Simulation summary

monoclinic Pt2Cu3 in Pm, neutral Cu on the Pt site (CuPt) (site 1 of 4), 30-site supercell
functional: SG4
density of states within about 0.4 eV of the Fermi level: 0.541 states/eV per atom

triclinic Hf2W2C3 in P-1
functional: DFT (LDA)
density of states within about 0.4 eV of the Fermi level: 0.381 states/eV per atom

trigonal Ti3Mn8Al in P3m1
functional: DFT (LDA)
density of states within about 0.4 eV of the Fermi level: 1.178 states/eV per atom

monoclinic PdAu2Zn5 in C2/m, Pt dopant on a Pd site (PtPd), 1 of 4 replaced
functional: DFT-PBEsol
density of states within about 0.4 eV of the Fermi level: 0.236 states/eV per atom

tetragonal Ru2Ir9Co in P4/mmm, Ga dopant on a Co site (GaCo), 1 of 4 replaced
functional: DFT (r2SCAN)
density of states within about 0.4 eV of the Fermi level: 0.839 states/eV per atom
spin polarisation near the Fermi level: 0.13 %

tetragonal Fe9PtNi2 in P4/mmm, Ag dopant on a Fe site (AgFe) (next to 8 Fe), 1 of 18 replaced
functional: DFT-PBEsol
density of states within about 0.4 eV of the Fermi level: 1.270 states/eV per atom
spin polarisation near the Fermi level: -22.34 %
largest spin moment on one atom: 2.626 μB

orthorhombic TiNbW2N4 in Amm2, neutral W vacancy (VW) (site 2 of 2), 24-site supercell
functional: WC
density of states within about 0.4 eV of the Fermi level: 0.240 states/eV per atom

rhombohedral Mg2IrCu3 in R-3m, neutral Mg on the Ir site (MgIr), 24-site supercell
functional: DFT (LDA)
density of states within about 0.4 eV of the Fermi level: 0.361 states/eV per atom

triclinic Ga2Al2N3As in P1
functional: r2SCAN+D3(BJ)-ATM
density of states within about 0.4 eV of the Fermi level: 0.040 states/eV per atom

orthorhombic Pt3ZnPbSb in Amm2
functional: DFT (r2SCAN)
density of states within about 0.4 eV of the Fermi level: 0.331 states/eV per atom
shear modulus (Hill average): 40.50 GPa
Young's modulus (Hill average): 109.5 GPa
energy of mixing from Pt3ZnSb2 and Pt3ZnPb2 in the Cmcm structure: 1.735 meV/atom
Poisson's ratio (Hill average): 0.352
longitudinal speed of sound in a polycrystal: 3.590 km/s

tetragonal Fe4CoAl5 in P4/mmm
functional: SOGGA
density of states within about 0.4 eV of the Fermi level: 0.991 states/eV per atom
spin polarisation near the Fermi level: -56.26 %
largest spin moment on one atom: 0.764 μB

trigonal Ta2WVS8 in P3m1, neutral S vacancy (Vac(S)) (site 1 of 8), 36-site supercell
functional: r2SCAN+D3(BJ)
density of states within about 0.4 eV of the Fermi level: 0.351 states/eV per atom
spin polarisation near the Fermi level: -1.03 %
net spin moment of the cell: 3.099 μB
largest spin moment on one atom: 1.075 μB

VSi2 in I4/mmm
functional: DFT (LDA)
density of states within about 0.4 eV of the Fermi level: 0.432 states/eV per atom

orthorhombic UFeSi in Pnma
functional: DFT-PBEsol
density of states within about 0.4 eV of the Fermi level: 1.546 states/eV per atom

C15 TaCo2 in Fd-3m, Al dopant on a Co site (AlCo), 1 of 16 replaced
functional: OFR2
density of states within about 0.4 eV of the Fermi level: 1.383 states/eV per atom
spin polarisation near the Fermi level: -10.31 %
net spin moment of the cell: 3.263 μB
largest spin moment on one atom: 0.326 μB

Cr2Ru in Fd-3m, neutral Cr-on-Ru antisite, 24-atom cell
functional: WC
density of states within about 0.4 eV of the Fermi level: 0.939 states/eV per atom

trigonal GeSi7C7Sn in P3m1, Al dopant on a Si site (AlSi) (site 4 of 7), 1 of 21 replaced
functional: r2SCAN+D3(BJ)
density of states within about 0.4 eV of the Fermi level: 0.066 states/eV per atom

rhombohedral Pt3Ag2 in R-3m
functional: DFT-PBEsol
density of states within about 0.4 eV of the Fermi level: 0.825 states/eV per atom

tetragonal Zr2PdNiCu2Ga2 in P-4m2, Al dopant on a Ga site (AlGa), 1 of 8 replaced
functional: r2SCAN+rVV10
density of states within about 0.4 eV of the Fermi level: 0.392 states/eV per atom

monoclinic Pd6CuIn5 in C2/m, neutral In vacancy (VIn) (site 2 of 3), 24-site supercell
functional: r2SCAN+D3(BJ)
density of states within about 0.4 eV of the Fermi level: 0.364 states/eV per atom

Y4Rh3Bi8 in P-4m2, neutral Rh-on-Bi antisite (site 3 of 4), 30-atom cell
functional: DFT (r2SCAN)
density of states within about 0.4 eV of the Fermi level: 0.692 states/eV per atom

monoclinic Sr3Pd8Au in C2/m, neutral Pd vacancy (VPd) (6-fold site), 36-site supercell
functional: hybrid DFT (HSE06)
density of states within about 0.4 eV of the Fermi level: 0.355 states/eV per atom

tetragonal Mg2PdBi in P4/mmm, neutral Pd on the Mg site (PdMg), 32-site supercell
functional: r2SCAN+SOC
density of states within about 0.4 eV of the Fermi level: 0.337 states/eV per atom

orthorhombic PdNiTe in Pnma
functional: r2SCAN+rVV10
density of states within about 0.4 eV of the Fermi level: 0.476 states/eV per atom